{"formula": "(111) face of bare nickel", "case": "ordered monolayer of the phosphonic acid C12H27O3P (R-PO(OH)2 → RPO3H* + ½ H2, R = dodecyl), 3.85 × 10¹⁴ molecules/cm², 1 per cell", "xc": "BEEF-vdW on rev-vdW-DF2 geometries", "remark": "not checked against measurements; uncertain by about 0.2 μB", "adsorption-induced change in the spin magnetic moment of the ferromagnetic slab [μB per molecule]": 0.2}
{"formula": "(0001) face of bare cobalt", "case": "ordered monolayer of the carboxylic acid C13H23F3O2 (R-COOH → RCOO* + ½ H2, R = 12,12,12-trifluorododecyl), 3.81 × 10¹⁴ molecules/cm², 1 per cell", "xc": "rev-vdW-DF2", "remark": "not checked against measurements; uncertain by about 0.2 μB", "adsorption-induced change in the spin magnetic moment of the ferromagnetic slab [μB per molecule]": -0.1}